Relaxed structures from a DFT study of the W vacancy on Si-terminated C11b WSi2(112)

They can include metastable forms and reference structures, such as a clean host or a free molecule. Learned potentials proposed many of the starting structures, and made any amorphous part.

A slab (Si140W55), relaxed in r2SCAN with the first 84 atoms held:
195
Lattice="18.058 4.5416 0 -9.029 13.6248 0 0 0 24" pbc="T T F"
Si -1.168 2.271 6.5
Si 3.346 2.271 6.5
Si 7.861 2.271 6.5
Si -1.168 6.812 6.5
Si 3.346 6.812 6.5
Si 7.861 6.812 6.5
Si 12.375 6.812 6.5
Si -5.683 11.354 6.5
Si -1.168 11.354 6.5
Si 3.346 11.354 6.5
Si 7.861 11.354 6.5
Si 12.375 11.354 6.5
Si 3.346 15.896 6.5
Si 7.861 15.896 6.5
Si -2.313 4.542 7.166
Si 2.202 4.542 7.166
Si 6.716 4.542 7.166
Si 11.231 4.542 7.166
Si 15.745 4.542 7.166
Si -2.313 9.083 7.166
Si 2.202 9.083 7.166
Si 6.716 9.083 7.166
Si 11.231 9.083 7.166
Si -6.827 13.625 7.166
Si -2.313 13.625 7.166
Si 2.202 13.625 7.166
Si 6.716 13.625 7.166
Si 11.231 13.625 7.166
W 1.088 2.271 7.814
W 5.602 2.271 7.814
W -3.427 6.812 7.814
W 1.088 6.812 7.814
W 5.602 6.812 7.814
W 10.117 6.812 7.814
W 14.631 6.812 7.814
W -3.427 11.354 7.814
W 1.088 11.354 7.814
W 5.602 11.354 7.814
W 10.117 11.354 7.814
W 1.088 15.896 7.814
W 5.602 15.896 7.814
W 10.117 15.896 7.814
Si -0.026 4.542 8.463
Si 4.489 4.542 8.463
Si 9.003 4.542 8.463
Si 13.518 4.542 8.463
Si 18.032 4.542 8.463
Si -4.54 9.083 8.463
Si -0.026 9.083 8.463
Si 4.489 9.083 8.463
Si 9.003 9.083 8.463
Si 13.518 9.083 8.463
Si -4.541 13.625 8.463
Si -0.026 13.625 8.463
Si 4.489 13.625 8.463
Si 9.003 13.625 8.463
Si -1.171 2.271 9.129
Si 3.344 2.271 9.129
Si 7.859 2.271 9.129
Si -1.171 6.812 9.129
Si 3.344 6.812 9.129
Si 7.859 6.812 9.129
Si 12.373 6.812 9.129
Si -5.685 11.354 9.129
Si -1.171 11.354 9.129
Si 3.344 11.354 9.129
Si 7.859 11.354 9.129
Si 12.373 11.354 9.129
Si 3.344 15.896 9.129
Si 7.859 15.896 9.129
W -2.284 4.542 9.777
W 2.23 4.542 9.777
W 6.745 4.542 9.777
W 11.259 4.542 9.777
W 15.774 4.542 9.777
W -2.284 9.083 9.777
W 2.23 9.083 9.777
W 6.745 9.083 9.777
W 11.259 9.083 9.777
W -6.799 13.625 9.777
W -2.284 13.625 9.777
W 2.23 13.625 9.777
W 6.745 13.625 9.777
W 11.259 13.625 9.777
Si 1.097 2.277 10.431
Si 5.613 2.278 10.428
Si -3.426 6.812 10.41
Si 1.101 6.814 10.424
Si 5.613 6.816 10.43
Si 10.127 6.814 10.43
Si 14.643 6.814 10.428
Si -3.421 11.354 10.42
Si 1.099 11.361 10.431
Si 5.609 11.359 10.425
Si 10.116 11.359 10.415
Si 1.099 15.899 10.43
Si 5.611 15.899 10.425
Si 10.122 15.892 10.417
Si -0.039 4.541 11.098
Si 4.48 4.544 11.1
Si 8.993 4.538 11.099
Si 13.508 4.539 11.099
Si 18.019 4.546 11.102
Si -4.564 9.082 11.11
Si -0.028 9.082 11.087
Si 4.479 9.085 11.098
Si 8.988 9.076 11.096
Si 13.511 9.072 11.097
Si -4.545 13.635 11.102
Si -0.036 13.623 11.098
Si 4.482 13.625 11.102
Si 9.018 13.624 11.114
W 3.354 2.279 11.746
W 7.869 2.269 11.746
W -1.163 6.814 11.722
W 3.352 6.813 11.747
W 7.867 6.808 11.744
W 12.382 6.809 11.747
W -1.17 11.345 11.748
W 7.87 11.348 11.742
W 12.382 11.332 11.714
W -5.67 11.358 11.731
W 3.355 11.357 11.744
W 3.357 15.894 11.746
W 7.872 15.896 11.745
W -1.162 2.274 11.752
Si 6.722 4.547 12.348
Si 11.238 4.549 12.348
Si 2.205 4.553 12.342
Si 15.751 4.552 12.349
Si 2.207 9.098 12.343
Si 6.72 9.092 12.343
Si -2.307 13.628 12.344
Si 2.212 13.631 12.349
Si 6.734 13.63 12.345
Si -6.819 13.654 12.332
Si -2.317 4.573 12.357
Si -2.267 9.075 12.352
Si 11.231 9.082 12.35
Si 11.326 13.617 12.358
Si -3.429 6.835 13.126
Si 10.154 15.869 13.143
Si 1.125 2.26 13.212
Si 5.638 2.253 13.217
Si 1.147 6.794 13.219
Si 5.639 6.793 13.217
Si 10.152 6.793 13.215
Si 14.662 6.801 13.209
Si 1.131 11.348 13.234
Si 5.648 11.34 13.225
Si 10.125 11.328 13.162
Si -3.438 11.355 13.196
Si 1.13 15.875 13.221
Si 5.648 15.876 13.217
W -0.058 9.092 13.622
W 4.449 9.089 13.65
W -0.068 13.632 13.645
W 4.441 4.543 13.654
W 8.961 4.542 13.654
W 13.477 4.545 13.657
W 17.995 4.536 13.658
W -0.086 4.558 13.652
W 8.952 9.078 13.652
W 13.458 9.104 13.659
W -4.591 13.63 13.654
W 4.451 13.627 13.655
W 8.991 13.626 13.652
Si 7.9 2.224 14.342
Si -1.077 6.824 14.301
Si 3.397 6.775 14.348
Si 7.904 6.759 14.34
Si 12.423 6.775 14.339
Si -5.564 11.134 14.349
Si 3.394 11.309 14.339
Si 7.915 11.307 14.342
Si 12.356 11.364 14.297
Si 3.397 15.845 14.341
Si 7.925 15.834 14.342
Si -1.11 2.219 14.35
Si 3.399 2.219 14.351
Si -1.154 11.274 14.354
Si -2.599 8.772 14.74
Si -6.887 13.24 14.739
Si -2.417 4.182 14.807
Si 2.105 4.209 14.796
Si 11.148 4.228 14.809
Si 15.664 4.218 14.808
Si 6.632 4.25 14.812
Si 2.111 8.809 14.806
Si 6.63 8.778 14.803
Si 11.147 8.808 14.815
Si 2.124 13.345 14.819
Si 6.659 13.349 14.799
Si -2.375 13.363 14.797
Si 11.247 13.512 14.787

A slab (Si140W55), relaxed in r2SCAN with the first 84 atoms held:
195
Lattice="18.058 4.5416 0 -9.029 13.6248 0 0 0 24" pbc="T T F"
Si -1.168 2.271 6.5
Si 3.346 2.271 6.5
Si 7.861 2.271 6.5
Si -1.168 6.812 6.5
Si 3.346 6.812 6.5
Si 7.861 6.812 6.5
Si 12.375 6.812 6.5
Si -5.683 11.354 6.5
Si -1.168 11.354 6.5
Si 3.346 11.354 6.5
Si 7.861 11.354 6.5
Si 12.375 11.354 6.5
Si 3.346 15.896 6.5
Si 7.861 15.896 6.5
Si -2.313 4.542 7.166
Si 2.202 4.542 7.166
Si 6.716 4.542 7.166
Si 11.231 4.542 7.166
Si 15.745 4.542 7.166
Si -2.313 9.083 7.166
Si 2.202 9.083 7.166
Si 6.716 9.083 7.166
Si 11.231 9.083 7.166
Si -6.827 13.625 7.166
Si -2.313 13.625 7.166
Si 2.202 13.625 7.166
Si 6.716 13.625 7.166
Si 11.231 13.625 7.166
W 1.088 2.271 7.814
W 5.602 2.271 7.814
W -3.427 6.812 7.814
W 1.088 6.812 7.814
W 5.602 6.812 7.814
W 10.117 6.812 7.814
W 14.631 6.812 7.814
W -3.427 11.354 7.814
W 1.088 11.354 7.814
W 5.602 11.354 7.814
W 10.117 11.354 7.814
W 1.088 15.896 7.814
W 5.602 15.896 7.814
W 10.117 15.896 7.814
Si -0.026 4.542 8.463
Si 4.489 4.542 8.463
Si 9.003 4.542 8.463
Si 13.518 4.542 8.463
Si 18.032 4.542 8.463
Si -4.54 9.083 8.463
Si -0.026 9.083 8.463
Si 4.489 9.083 8.463
Si 9.003 9.083 8.463
Si 13.518 9.083 8.463
Si -4.541 13.625 8.463
Si -0.026 13.625 8.463
Si 4.489 13.625 8.463
Si 9.003 13.625 8.463
Si -1.171 2.271 9.129
Si 3.344 2.271 9.129
Si 7.859 2.271 9.129
Si -1.171 6.812 9.129
Si 3.344 6.812 9.129
Si 7.859 6.812 9.129
Si 12.373 6.812 9.129
Si -5.685 11.354 9.129
Si -1.171 11.354 9.129
Si 3.344 11.354 9.129
Si 7.859 11.354 9.129
Si 12.373 11.354 9.129
Si 3.344 15.896 9.129
Si 7.859 15.896 9.129
W -2.284 4.542 9.777
W 2.23 4.542 9.777
W 6.745 4.542 9.777
W 11.259 4.542 9.777
W 15.774 4.542 9.777
W -2.284 9.083 9.777
W 2.23 9.083 9.777
W 6.745 9.083 9.777
W 11.259 9.083 9.777
W -6.799 13.625 9.777
W -2.284 13.625 9.777
W 2.23 13.625 9.777
W 6.745 13.625 9.777
W 11.259 13.625 9.777
Si 1.098 2.276 10.431
Si 5.613 2.279 10.428
Si -3.425 6.812 10.41
Si 1.101 6.814 10.424
Si 5.612 6.817 10.43
Si 10.127 6.814 10.43
Si 14.643 6.814 10.428
Si -3.421 11.355 10.42
Si 1.099 11.361 10.431
Si 5.609 11.359 10.425
Si 10.116 11.358 10.415
Si 1.099 15.899 10.43
Si 5.611 15.899 10.425
Si 10.122 15.892 10.417
Si -0.039 4.541 11.099
Si 4.48 4.544 11.1
Si 8.993 4.538 11.099
Si 13.508 4.539 11.099
Si 18.019 4.546 11.102
Si -4.565 9.083 11.109
Si -0.028 9.082 11.087
Si 4.479 9.085 11.098
Si 8.988 9.076 11.096
Si 13.511 9.072 11.097
Si -4.545 13.635 11.103
Si -0.036 13.623 11.098
Si 4.481 13.626 11.102
Si 9.018 13.624 11.114
W 3.354 2.279 11.746
W 7.869 2.27 11.746
W -1.163 6.814 11.722
W 3.352 6.813 11.747
W 7.867 6.808 11.744
W 12.382 6.809 11.746
W -1.17 11.345 11.748
W 7.87 11.348 11.741
W 12.382 11.332 11.714
W -5.67 11.358 11.731
W 3.354 11.357 11.744
W 3.357 15.895 11.746
W 7.872 15.896 11.745
W -1.162 2.275 11.753
Si 6.722 4.547 12.348
Si 11.238 4.549 12.348
Si 2.205 4.553 12.342
Si 15.751 4.552 12.349
Si 2.207 9.098 12.343
Si 6.719 9.092 12.343
Si 11.231 9.082 12.35
Si -2.306 13.629 12.344
Si 2.212 13.632 12.349
Si 6.733 13.629 12.345
Si -6.819 13.654 12.332
Si -2.316 4.574 12.358
Si -2.266 9.075 12.351
Si 11.326 13.618 12.358
Si -3.43 6.836 13.125
Si 10.154 15.868 13.143
Si 1.125 2.26 13.212
Si 5.638 2.253 13.217
Si 1.147 6.793 13.22
Si 5.639 6.794 13.217
Si 10.152 6.793 13.215
Si 14.661 6.802 13.209
Si 1.131 11.348 13.234
Si 5.648 11.341 13.225
Si 10.124 11.327 13.162
Si -3.439 11.354 13.196
Si 1.13 15.875 13.221
Si 5.648 15.876 13.217
W -0.058 9.092 13.621
W 4.449 9.089 13.65
W -0.068 13.632 13.645
W 4.441 4.544 13.654
W 8.961 4.542 13.654
W 13.478 4.546 13.657
W 17.995 4.536 13.658
W -0.086 4.558 13.653
W 8.952 9.078 13.652
W 13.457 9.105 13.659
W -4.591 13.63 13.654
W 4.45 13.628 13.655
W 8.99 13.625 13.652
Si 7.9 2.224 14.342
Si -1.078 6.825 14.301
Si 3.396 6.775 14.348
Si 7.903 6.759 14.34
Si 12.423 6.776 14.339
Si -5.565 11.135 14.349
Si 3.393 11.309 14.338
Si 7.914 11.307 14.342
Si 12.355 11.366 14.297
Si 3.396 15.846 14.341
Si 7.924 15.834 14.341
Si -1.11 2.219 14.35
Si 3.399 2.22 14.351
Si -1.152 11.275 14.354
Si -2.601 8.777 14.736
Si -6.888 13.241 14.74
Si -2.417 4.183 14.807
Si 2.106 4.21 14.797
Si 11.148 4.229 14.81
Si 15.665 4.219 14.808
Si 6.632 4.25 14.812
Si 2.111 8.809 14.806
Si 6.63 8.779 14.803
Si 11.148 8.809 14.815
Si 2.124 13.347 14.819
Si -2.376 13.361 14.796
Si 6.659 13.35 14.8
Si 11.246 13.514 14.787

A slab (Si140W55), relaxed in r2SCAN with the first 84 atoms held:
195
Lattice="18.058 4.5416 0 -9.029 13.6248 0 0 0 24" pbc="T T F"
Si -1.168 2.271 6.5
Si 3.346 2.271 6.5
Si 7.861 2.271 6.5
Si -1.168 6.812 6.5
Si 3.346 6.812 6.5
Si 7.861 6.812 6.5
Si 12.375 6.812 6.5
Si -5.683 11.354 6.5
Si -1.168 11.354 6.5
Si 3.346 11.354 6.5
Si 7.861 11.354 6.5
Si 12.375 11.354 6.5
Si 3.346 15.896 6.5
Si 7.861 15.896 6.5
Si -2.313 4.542 7.166
Si 2.202 4.542 7.166
Si 6.716 4.542 7.166
Si 11.231 4.542 7.166
Si 15.745 4.542 7.166
Si -2.313 9.083 7.166
Si 2.202 9.083 7.166
Si 6.716 9.083 7.166
Si 11.231 9.083 7.166
Si -6.827 13.625 7.166
Si -2.313 13.625 7.166
Si 2.202 13.625 7.166
Si 6.716 13.625 7.166
Si 11.231 13.625 7.166
W 1.088 2.271 7.814
W 5.602 2.271 7.814
W -3.427 6.812 7.814
W 1.088 6.812 7.814
W 5.602 6.812 7.814
W 10.117 6.812 7.814
W 14.631 6.812 7.814
W -3.427 11.354 7.814
W 1.088 11.354 7.814
W 5.602 11.354 7.814
W 10.117 11.354 7.814
W 1.088 15.896 7.814
W 5.602 15.896 7.814
W 10.117 15.896 7.814
Si -0.026 4.542 8.463
Si 4.489 4.542 8.463
Si 9.003 4.542 8.463
Si 13.518 4.542 8.463
Si 18.032 4.542 8.463
Si -4.54 9.083 8.463
Si -0.026 9.083 8.463
Si 4.489 9.083 8.463
Si 9.003 9.083 8.463
Si 13.518 9.083 8.463
Si -4.541 13.625 8.463
Si -0.026 13.625 8.463
Si 4.489 13.625 8.463
Si 9.003 13.625 8.463
Si -1.171 2.271 9.129
Si 3.344 2.271 9.129
Si 7.859 2.271 9.129
Si -1.171 6.812 9.129
Si 3.344 6.812 9.129
Si 7.859 6.812 9.129
Si 12.373 6.812 9.129
Si -5.685 11.354 9.129
Si -1.171 11.354 9.129
Si 3.344 11.354 9.129
Si 7.859 11.354 9.129
Si 12.373 11.354 9.129
Si 3.344 15.896 9.129
Si 7.859 15.896 9.129
W -2.284 4.542 9.777
W 2.23 4.542 9.777
W 6.745 4.542 9.777
W 11.259 4.542 9.777
W 15.774 4.542 9.777
W -2.284 9.083 9.777
W 2.23 9.083 9.777
W 6.745 9.083 9.777
W 11.259 9.083 9.777
W -6.799 13.625 9.777
W -2.284 13.625 9.777
W 2.23 13.625 9.777
W 6.745 13.625 9.777
W 11.259 13.625 9.777
Si 1.095 2.281 10.428
Si 5.613 2.276 10.43
Si -3.41 6.811 10.379
Si 1.1 6.821 10.431
Si 5.61 6.814 10.426
Si 10.122 6.816 10.425
Si 14.633 6.812 10.419
Si -3.414 11.353 10.427
Si 1.092 11.353 10.432
Si 5.598 11.357 10.409
Si 10.108 11.354 10.361
Si 1.097 15.893 10.433
Si 5.608 15.901 10.422
Si 10.122 15.894 10.418
Si 4.481 4.545 11.099
Si 8.988 4.528 11.093
Si 13.509 4.537 11.103
Si 18.013 4.549 11.096
Si -0.029 4.554 11.095
Si -4.54 9.102 11.113
Si -0.048 9.079 11.107
Si 4.477 9.079 11.1
Si 9.019 9.066 11.116
Si 13.5 9.072 11.092
Si -4.548 13.63 11.105
Si -0.037 13.615 11.099
Si 4.48 13.626 11.099
Si 9.017 13.642 11.117
W -1.171 2.276 11.745
W 3.348 2.278 11.744
W 7.865 2.262 11.74
W -1.186 6.802 11.744
W 3.356 6.812 11.743
W 7.868 6.799 11.738
W 12.378 6.817 11.746
W -5.682 11.349 11.739
W 12.386 11.344 11.689
W -1.165 11.354 11.737
W 3.356 11.355 11.746
W 3.354 15.893 11.746
W 7.875 11.354 11.775
W 7.865 15.905 11.75
Si 6.717 4.546 12.341
Si 11.226 4.53 12.344
Si -2.274 4.564 12.315
Si 2.206 4.561 12.342
Si 2.193 9.094 12.342
Si 6.73 9.07 12.344
Si -2.312 13.623 12.339
Si 2.203 13.629 12.345
Si -6.824 13.658 12.323
Si 15.742 4.578 12.358
Si 11.346 9.091 12.439
Si 6.728 13.643 12.355
Si 11.352 13.605 12.418
Si -2.287 9.105 12.484
Si 10.119 11.341 12.939
Si -3.453 6.977 12.985
Si 10.133 15.879 13.119
Si 5.64 2.244 13.223
Si 1.156 2.261 13.216
Si 1.137 6.788 13.217
Si 5.649 6.798 13.235
Si 10.123 6.779 13.179
Si 14.599 6.847 13.172
Si -3.434 11.331 13.188
Si 1.114 11.337 13.245
Si 5.597 11.347 13.163
Si 1.121 15.872 13.232
Si 5.629 15.888 13.216
W 4.449 4.539 13.649
W 8.947 4.524 13.642
W -0.068 4.56 13.634
W -0.027 9.066 13.641
W -0.077 13.618 13.647
W 17.984 4.542 13.653
W 13.467 4.561 13.659
W 4.454 9.086 13.652
W 8.996 9.073 13.662
W -4.598 13.634 13.653
W 4.454 13.633 13.654
W 8.996 13.628 13.668
Si 7.9 2.207 14.338
Si -1.032 2.261 14.316
Si 3.406 6.758 14.336
Si 7.914 6.774 14.336
Si 12.33 6.829 14.347
Si -5.563 11.16 14.348
Si 3.394 11.305 14.337
W 12.43 11.305 14.334
Si 7.923 15.84 14.347
Si 3.371 15.875 14.341
Si 3.4 2.23 14.353
Si -1.118 6.835 14.409
Si -1.19 11.186 14.37
Si 7.836 11.299 14.383
Si -2.547 4.18 14.625
Si -6.891 13.227 14.722
Si 6.636 4.228 14.797
Si 15.65 4.21 14.804
Si 2.106 4.264 14.801
Si 11.158 4.407 14.802
Si 2.129 8.774 14.799
Si 6.666 8.867 14.807
Si -2.381 13.268 14.767
Si 2.116 13.344 14.805
Si 6.651 13.445 14.827
Si 11.328 9.085 14.892
Si 11.306 13.538 14.867
Si -3.432 6.334 15.317
Si 10.042 11.309 15.359

A slab (Si140W55), relaxed in r2SCAN with the first 84 atoms held:
195
Lattice="18.058 4.5416 0 -9.029 13.6248 0 0 0 24" pbc="T T F"
Si -1.168 2.271 6.5
Si 3.346 2.271 6.5
Si 7.861 2.271 6.5
Si -1.168 6.812 6.5
Si 3.346 6.812 6.5
Si 7.861 6.812 6.5
Si 12.375 6.812 6.5
Si -5.683 11.354 6.5
Si -1.168 11.354 6.5
Si 3.346 11.354 6.5
Si 7.861 11.354 6.5
Si 12.375 11.354 6.5
Si 3.346 15.896 6.5
Si 7.861 15.896 6.5
Si -2.313 4.542 7.166
Si 2.202 4.542 7.166
Si 6.716 4.542 7.166
Si 11.231 4.542 7.166
Si 15.745 4.542 7.166
Si -2.313 9.083 7.166
Si 2.202 9.083 7.166
Si 6.716 9.083 7.166
Si 11.231 9.083 7.166
Si -6.827 13.625 7.166
Si -2.313 13.625 7.166
Si 2.202 13.625 7.166
Si 6.716 13.625 7.166
Si 11.231 13.625 7.166
W 1.088 2.271 7.814
W 5.602 2.271 7.814
W -3.427 6.812 7.814
W 1.088 6.812 7.814
W 5.602 6.812 7.814
W 10.117 6.812 7.814
W 14.631 6.812 7.814
W -3.427 11.354 7.814
W 1.088 11.354 7.814
W 5.602 11.354 7.814
W 10.117 11.354 7.814
W 1.088 15.896 7.814
W 5.602 15.896 7.814
W 10.117 15.896 7.814
Si -0.026 4.542 8.463
Si 4.489 4.542 8.463
Si 9.003 4.542 8.463
Si 13.518 4.542 8.463
Si 18.032 4.542 8.463
Si -4.54 9.083 8.463
Si -0.026 9.083 8.463
Si 4.489 9.083 8.463
Si 9.003 9.083 8.463
Si 13.518 9.083 8.463
Si -4.541 13.625 8.463
Si -0.026 13.625 8.463
Si 4.489 13.625 8.463
Si 9.003 13.625 8.463
Si -1.171 2.271 9.129
Si 3.344 2.271 9.129
Si 7.859 2.271 9.129
Si -1.171 6.812 9.129
Si 3.344 6.812 9.129
Si 7.859 6.812 9.129
Si 12.373 6.812 9.129
Si -5.685 11.354 9.129
Si -1.171 11.354 9.129
Si 3.344 11.354 9.129
Si 7.859 11.354 9.129
Si 12.373 11.354 9.129
Si 3.344 15.896 9.129
Si 7.859 15.896 9.129
W -2.284 4.542 9.777
W 2.23 4.542 9.777
W 6.745 4.542 9.777
W 11.259 4.542 9.777
W 15.774 4.542 9.777
W -2.284 9.083 9.777
W 2.23 9.083 9.777
W 6.745 9.083 9.777
W 11.259 9.083 9.777
W -6.799 13.625 9.777
W -2.284 13.625 9.777
W 2.23 13.625 9.777
W 6.745 13.625 9.777
W 11.259 13.625 9.777
Si 1.1 2.272 10.428
Si 5.616 2.283 10.431
Si -3.413 6.799 10.432
Si 1.101 6.81 10.43
Si 5.609 6.806 10.435
Si 10.125 6.807 10.431
Si 14.635 6.812 10.435
Si -3.413 11.374 10.417
Si 1.092 11.356 10.429
Si 5.599 11.355 10.409
Si 10.136 11.354 10.403
Si 1.095 15.894 10.427
Si 5.602 15.893 10.417
Si 10.11 15.917 10.401
Si -4.547 9.128 11.018
Si -0.03 4.534 11.096
Si 4.479 4.54 11.102
Si 8.992 4.531 11.096
Si 13.5 4.543 11.104
Si 18.026 4.54 11.109
Si -0.025 9.069 11.094
Si 4.47 9.071 11.094
Si 8.994 9.066 11.099
Si 13.504 9.083 11.112
Si -0.038 13.617 11.102
Si 4.504 13.621 11.115
Si 8.953 13.627 11.104
Si -4.538 13.662 11.094
W -1.156 2.255 11.739
W 3.349 2.272 11.745
W 7.869 2.266 11.741
W -1.167 6.786 11.734
W 3.344 6.8 11.742
W 7.863 6.798 11.732
W -1.181 11.343 11.746
W 3.353 11.348 11.744
W -5.663 11.433 11.672
W 3.354 15.888 11.748
W 7.866 15.895 11.723
W 12.361 6.809 11.774
W 7.875 11.352 11.766
W 12.402 11.364 11.79
Si 11.275 13.824 12.221
Si -2.296 4.492 12.33
Si 2.203 4.541 12.345
Si 6.716 4.549 12.347
Si 11.229 4.54 12.35
Si 15.751 4.552 12.332
Si 6.712 9.026 12.341
Si 2.188 9.089 12.346
Si -2.308 13.636 12.341
Si 2.21 13.626 12.346
Si -6.829 13.656 12.331
Si -2.199 9.063 12.43
Si 11.228 9.114 12.375
Si 6.808 13.621 12.396
Si 10.084 11.423 12.995
Si 5.598 11.343 13.14
Si 1.122 2.239 13.225
Si 5.645 2.25 13.242
Si 1.122 6.771 13.232
Si 10.111 6.795 13.213
Si 14.687 6.757 13.247
Si 1.112 11.345 13.24
Si -3.427 11.409 13.176
Si 10.093 15.799 13.197
Si 1.117 15.869 13.229
Si 5.626 15.87 13.155
Si -3.219 6.626 13.272
Si 5.648 6.795 13.286
Si -4.402 8.668 13.444
W 4.445 4.523 13.646
W 8.96 4.538 13.647
W -0.008 9.076 13.646
W 4.431 9.067 13.634
W 8.956 9.094 13.633
W -0.066 4.518 13.65
W 13.479 4.52 13.66
W 13.5 9.012 13.659
W -4.598 13.629 13.652
W -0.08 13.622 13.65
W 4.473 13.617 13.659
W 8.957 18.127 13.664
Si -1.105 2.184 14.342
Si 3.396 2.213 14.348
Si 7.889 2.229 14.34
Si 3.388 6.745 14.332
Si 7.874 6.82 14.34
Si -5.674 11.011 14.271
Si 3.39 11.299 14.337
Si 7.927 15.654 14.325
Si 3.384 15.834 14.35
Si 12.406 6.747 14.37
Si -1.079 6.858 14.397
Si -1.193 11.196 14.375
Si 7.859 11.456 14.427
W 11.414 13.03 14.407
Si 12.768 11.112 14.615
Si 15.682 4.154 14.749
Si -6.878 13.216 14.718
Si -2.355 4.216 14.802
Si 2.126 4.226 14.802
Si 6.65 4.323 14.81
Si 11.149 4.272 14.807
Si 2.15 8.802 14.805
Si 11.153 8.855 14.845
Si 6.613 9.37 14.759
Si -2.372 13.336 14.789
Si 2.128 13.354 14.803
Si 6.652 13.597 14.88
Si 10.108 11.068 15.426

A slab (Si140W55), relaxed in r2SCAN with the first 84 atoms held:
195
Lattice="18.058 4.5416 0 -9.029 13.6248 0 0 0 24" pbc="T T F"
Si -1.168 2.271 6.5
Si 3.346 2.271 6.5
Si 7.861 2.271 6.5
Si -1.168 6.812 6.5
Si 3.346 6.812 6.5
Si 7.861 6.812 6.5
Si 12.375 6.812 6.5
Si -5.683 11.354 6.5
Si -1.168 11.354 6.5
Si 3.346 11.354 6.5
Si 7.861 11.354 6.5
Si 12.375 11.354 6.5
Si 3.346 15.896 6.5
Si 7.861 15.896 6.5
Si -2.313 4.542 7.166
Si 2.202 4.542 7.166
Si 6.716 4.542 7.166
Si 11.231 4.542 7.166
Si 15.745 4.542 7.166
Si -2.313 9.083 7.166
Si 2.202 9.083 7.166
Si 6.716 9.083 7.166
Si 11.231 9.083 7.166
Si -6.827 13.625 7.166
Si -2.313 13.625 7.166
Si 2.202 13.625 7.166
Si 6.716 13.625 7.166
Si 11.231 13.625 7.166
W 1.088 2.271 7.814
W 5.602 2.271 7.814
W -3.427 6.812 7.814
W 1.088 6.812 7.814
W 5.602 6.812 7.814
W 10.117 6.812 7.814
W 14.631 6.812 7.814
W -3.427 11.354 7.814
W 1.088 11.354 7.814
W 5.602 11.354 7.814
W 10.117 11.354 7.814
W 1.088 15.896 7.814
W 5.602 15.896 7.814
W 10.117 15.896 7.814
Si -0.026 4.542 8.463
Si 4.489 4.542 8.463
Si 9.003 4.542 8.463
Si 13.518 4.542 8.463
Si 18.032 4.542 8.463
Si -4.54 9.083 8.463
Si -0.026 9.083 8.463
Si 4.489 9.083 8.463
Si 9.003 9.083 8.463
Si 13.518 9.083 8.463
Si -4.541 13.625 8.463
Si -0.026 13.625 8.463
Si 4.489 13.625 8.463
Si 9.003 13.625 8.463
Si -1.171 2.271 9.129
Si 3.344 2.271 9.129
Si 7.859 2.271 9.129
Si -1.171 6.812 9.129
Si 3.344 6.812 9.129
Si 7.859 6.812 9.129
Si 12.373 6.812 9.129
Si -5.685 11.354 9.129
Si -1.171 11.354 9.129
Si 3.344 11.354 9.129
Si 7.859 11.354 9.129
Si 12.373 11.354 9.129
Si 3.344 15.896 9.129
Si 7.859 15.896 9.129
W -2.284 4.542 9.777
W 2.23 4.542 9.777
W 6.745 4.542 9.777
W 11.259 4.542 9.777
W 15.774 4.542 9.777
W -2.284 9.083 9.777
W 2.23 9.083 9.777
W 6.745 9.083 9.777
W 11.259 9.083 9.777
W -6.799 13.625 9.777
W -2.284 13.625 9.777
W 2.23 13.625 9.777
W 6.745 13.625 9.777
W 11.259 13.625 9.777
Si 1.096 2.277 10.436
Si 5.613 2.28 10.427
Si -3.419 6.814 10.43
Si 1.091 6.812 10.432
Si 5.612 6.816 10.423
Si 10.129 6.803 10.418
Si 14.651 6.796 10.433
Si -3.419 11.358 10.416
Si 1.093 11.354 10.429
Si 5.601 11.355 10.408
Si 10.112 11.363 10.363
Si 1.099 15.893 10.427
Si 5.611 15.892 10.425
Si 10.121 15.907 10.417
Si 13.506 9.081 10.998
Si -0.035 4.543 11.105
Si 4.477 4.546 11.101
Si 8.991 4.532 11.1
Si 13.513 4.509 11.097
Si 18.023 4.551 11.102
Si -4.559 9.091 11.113
Si -0.045 9.069 11.094
Si 4.487 9.079 11.097
Si 9.002 9.077 11.106
Si -4.543 13.647 11.098
Si -0.04 13.617 11.097
Si 4.481 13.622 11.097
Si 8.991 13.647 11.092
W -1.173 2.267 11.743
W 3.354 2.281 11.745
W 3.354 6.815 11.747
W -1.177 11.336 11.748
W -5.669 11.382 11.714
W 3.357 11.351 11.742
W 12.356 11.375 11.696
W 3.349 15.875 11.742
W 7.871 15.898 11.735
W 7.872 2.27 11.752
W -1.208 6.807 11.753
W 7.881 6.814 11.753
W 12.384 6.789 11.751
W 7.878 11.35 11.76
Si 15.761 4.511 12.336
Si 2.192 4.558 12.348
Si 6.728 4.558 12.35
Si 2.206 9.092 12.337
Si 2.208 13.615 12.346
Si -6.82 13.655 12.34
Si 11.253 13.736 12.298
Si -2.253 4.538 12.431
Si 11.242 4.524 12.354
Si 11.241 8.976 12.353
Si -2.296 9.059 12.386
Si 6.746 9.085 12.372
Si -2.307 13.619 12.35
Si 6.737 13.633 12.356
Si 10.072 11.443 12.938
Si 10.144 6.792 13.142
Si 1.118 2.25 13.235
Si 5.637 2.253 13.209
Si 1.142 6.804 13.235
Si 5.643 6.805 13.217
Si 1.125 11.337 13.239
Si 5.609 11.344 13.175
Si -3.449 11.363 13.191
Si 1.125 15.857 13.197
Si 5.665 15.858 13.241
Si 10.143 15.885 13.181
Si -3.529 7.015 13.333
Si 14.797 6.631 13.373
Si 13.592 8.692 13.468
W 13.473 4.48 13.647
W -0.068 9.084 13.624
W 4.458 9.091 13.641
W -4.583 13.642 13.649
W -0.071 13.622 13.646
W 4.45 13.611 13.646
W 8.986 13.617 13.647
W 17.996 4.535 13.656
W -0.03 4.558 13.653
W 4.453 4.554 13.655
W 8.967 4.553 13.662
W 9.051 9.066 13.694
W 12.056 10.555 14.136
Si 3.403 2.222 14.346
Si 7.915 2.218 14.35
Si 3.408 6.782 14.345
Si 7.927 6.789 14.346
Si -5.578 11.128 14.321
Si -1.178 11.268 14.342
Si 3.394 11.302 14.341
Si 3.389 15.806 14.338
Si 7.91 15.847 14.34
Si -1.107 2.326 14.414
Si 12.447 6.629 14.366
Si -1.1 6.756 14.358
Si 7.841 11.3 14.394
Si 11.626 13.238 14.538
Si 11.141 4.147 14.826
Si 2.126 4.225 14.8
Si 6.631 4.21 14.809
Si 15.701 4.352 14.826
Si 2.123 8.821 14.796
Si 6.645 8.807 14.839
Si -2.448 8.871 14.845
Si -6.878 13.228 14.757
Si 2.124 13.346 14.821
Si -2.381 13.396 14.811
Si 6.657 13.464 14.825
Si 11.011 8.463 15.215
Si 10.064 11.631 15.407
